Simulation summary

| Crystal | Symmetry | Functional | Remark | Result |
|---|---|---|---|---|
| Rh5Pd | P4/mmm | DFT-r2SCAN | - | theoretical density 12.35 g cm⁻³; mean NN distance 2.670 Å; lattice parameter a 2.697 Å; c-axis length 11.48 Å; average distance from the Pd site to its 12 nearest neighbors 2.734 Å |
| SrPbCu2P2 | P-3m1, no. 164 | MN12-SX | - | D(E) averaged from about 0.2 eV below to about 0.2 eV above EF 0.137 states/eV per atom |
| BaCuSnSb | Cmcm | rMS-RPBEl | - | D(E) averaged from about 0.2 eV below to about 0.2 eV above EF 0.376 states/eV per atom |
| ZrNbVN3 | P-3m1, no. 164 | DFT-PBEsol | - | bulk modulus B0 306 GPa |
| FeC2N2SeS | Cm, no. 8 | OFR2 | not the ground state | net spin moment 0.57 μ_B/atom |
| CsLiSeO4 | F-43m, no. 216 | SevenNet-l3i5 (machine-learned potential) | - | mean atomic volume 20.5 A^3/atom |
| Al4Te4BrClI2 | P1, no. 1 | DFT (LDA) | doubtful: it includes the strain energy of another functional's geometry | formation energy per atom -0.77 eV/atom |
| TaNbWMo | I4/mmm, no. 139 | MACE-MPA-0 (machine-learned potential) | - | formation energy per atom -0.11 eV/atom |